Formula & System & Method & Remark & Formation energy of the added H (relative to H2 at 0 K, uncorrected) [eV] & Defect-induced change in total Bader electron population of the bottom electrode's host atoms & Number of electrons donated by the defect to the top electrode's own atoms (Bader analysis) & Bader charge of the added H [e] \\
\hline
shorted FeCAP made of (111)-oriented Pca21 Hf$_{0.5}$Zr$_{0.5}$O$_2$ and Ru(0001) electrodes & 6 cation planes thick, ordered alloy, hcp Ru strained to fit the film, abrupt single-domain model, polarization counted from cubic fluorite, polarized from bottom to top, with one added H atom just above cation plane 1 from the bottom (by its place in the cubic fluorite), one per 45 Å², neutral cell & r2SCAN+rVV10 & not checked against measurements & 0.58 & 0.25 & 0.05 & 0.61 \\